Computed values

Task: estimate the PBEsol result for Cd1 Mg1 Se2 (space group Cm).
Answer: transverse speed of sound in a polycrystal 1.794 km/s and elastic Debye temperature 200.1 K

Task: estimate the PET-OMat-S (machine-learned potential) result for CuAgHgGeS4 (space group I-4).
Answer: transverse speed of sound in a polycrystal 1.998 km/s and elastic Debye temperature 238.4 K

Task: estimate the PBEsol result for Al1 Li1 O8 S2 (space group C2/m).
Answer: transverse speed of sound in a polycrystal 3.404 km/s and elastic Debye temperature 500.8 K

Task: estimate the PBEsol result for As3 Fe4 P1 Te4 (space group P1).
Answer: transverse speed of sound in a polycrystal 3.595 km/s and elastic Debye temperature 458.5 K

Task: estimate the PBEsol result for Fr2CsRbPt2H4 (space group Amm2).
Answer: transverse speed of sound in a polycrystal 0.855 km/s and elastic Debye temperature 97.99 K

Q: What does PBEsol give for Al3 Hf2 Ir3 Mg3 Ti1 (space group Imm2)?
A: The transverse speed of sound in a polycrystal is 2.663 km/s and the elastic Debye temperature is 353.7 K.

Task: estimate the PBEsol result for Ge1 Ru2 Si7 W2 (space group P4mm).
Answer: transverse speed of sound in a polycrystal 3.720 km/s and elastic Debye temperature 519.4 K

Q: What does PET-MAD-S 1.6 (machine-learned potential) give for Bi1 Cs1 K1 Sc1 Te4 (space group P2/m)?
A: The transverse speed of sound in a polycrystal is 1.808 km/s and the elastic Debye temperature is 179.7 K.

Q: What does PET-OMAD-S (machine-learned potential) give for Ir1 Mo1 Pd2 (space group Cmcm)?
A: The transverse speed of sound in a polycrystal is 2.644 km/s and the elastic Debye temperature is 362.3 K.

Task: estimate the PET-OMAD-S (machine-learned potential) result for Y2TaVO8 (space group I-4m2).
Answer: transverse speed of sound in a polycrystal 2.932 km/s and elastic Debye temperature 408.9 K

Task: estimate the PBEsol result for Ba1 Ca2 S3 (space group Immm).
Answer: transverse speed of sound in a polycrystal 2.740 km/s and elastic Debye temperature 304.7 K

Task: estimate the LDA result for Mg2 O4 Pd1 (space group Cmmm).
Answer: transverse speed of sound in a polycrystal 3.964 km/s and elastic Debye temperature 598.6 K

Q: What does PET-OMAD-S (machine-learned potential) give for As1 Ga3 N1 Sb1 (space group Cc)?
A: The transverse speed of sound in a polycrystal is 2.776 km/s and the elastic Debye temperature is 339.8 K.

Task: estimate the MACE-MPA-0 (machine-learned potential) result for Hg2 Mg2 S2 Se1 Te1 (space group Cm).
Answer: transverse speed of sound in a polycrystal 1.669 km/s and elastic Debye temperature 182.2 K

Task: estimate the LDA result for ZnGa2S2Te2 (space group C2).
Answer: transverse speed of sound in a polycrystal 2.264 km/s and elastic Debye temperature 258.0 K

Task: estimate the PBEsol result for Cs2 O2 Pd1 (space group Cmc21).
Answer: transverse speed of sound in a polycrystal 1.614 km/s and elastic Debye temperature 199.1 K

Q: What does PBEsol give for Au2 Ba2 Na2 Se3 Te1 (space group P1)?
A: The transverse speed of sound in a polycrystal is 1.338 km/s and the elastic Debye temperature is 143.4 K.

Task: estimate the MACE-MPA-0 (machine-learned potential) result for Co2 Fe2 Mn1 Sc1 (space group Imm2).
Answer: transverse speed of sound in a polycrystal 2.893 km/s and elastic Debye temperature 405.3 K

Q: What does PBEsol give for scandium arsenate (ScAsO4) (space group P21/c)?
A: The transverse speed of sound in a polycrystal is 4.799 km/s and the elastic Debye temperature is 726.2 K.

Q: What does PBEsol give for Ge1 Li2 S4 Si1 (space group Fmm2)?
A: The transverse speed of sound in a polycrystal is 2.682 km/s and the elastic Debye temperature is 330.2 K.

Task: estimate the PET-MAD-S 1.6+D3(BJ) (machine-learned potential) result for Cd5 S2 Se2 Te2 Zn1 (space group Cm).
Answer: transverse speed of sound in a polycrystal 1.688 km/s and elastic Debye temperature 186.3 K

Task: estimate the PBEsol result for Pt3 Rb2 Te4 (space group Fmmm).
Answer: transverse speed of sound in a polycrystal 0.958 km/s and elastic Debye temperature 101.9 K

Task: estimate the PBEsol result for Ca1 Cu2 In1 (space group Fm-3m) (remark: doubtful: two programs disagree under PBEsol).
Answer: transverse speed of sound in a polycrystal 1.874 km/s and elastic Debye temperature 240.1 K

Task: estimate the PBEsol result for C5 Si4 Sn1 (space group I-4).
Answer: transverse speed of sound in a polycrystal 6.106 km/s and elastic Debye temperature 893.9 K

Task: estimate the LDA result for Na3LiBr4 (space group Pm-3m).
Answer: transverse speed of sound in a polycrystal 2.079 km/s and elastic Debye temperature 241.7 K

Q: What does PBEsol give for Pd1 Rh2 Ti3 (space group P4/mmm)?
A: The transverse speed of sound in a polycrystal is 2.382 km/s and the elastic Debye temperature is 327.1 K.

Q: What does PBEsol give for Al6 As5 Sb1 (space group P3m1)?
A: The transverse speed of sound in a polycrystal is 3.119 km/s and the elastic Debye temperature is 358.6 K.

Q: What does HSE06 give for Ga1 In3 S4 Te2 (space group P1)?
A: The transverse speed of sound in a polycrystal is 1.688 km/s and the elastic Debye temperature is 178.9 K.

Task: estimate the PBEsol result for Al5PAs3Sb (space group R3m).
Answer: transverse speed of sound in a polycrystal 3.227 km/s and elastic Debye temperature 373.2 K

Task: estimate the LDA result for Ga1 In4 P5 (space group I-4).
Answer: transverse speed of sound in a polycrystal 2.806 km/s and elastic Debye temperature 323.9 K

Task: estimate the PBEsol result for Ag2InScSe3S (space group P1).
Answer: transverse speed of sound in a polycrystal 1.404 km/s and elastic Debye temperature 160.0 K

Task: estimate the PBEsol result for Ca2CoPt3 (space group R-3m) (remark: not the ground state).
Answer: transverse speed of sound in a polycrystal 2.316 km/s and elastic Debye temperature 297.1 K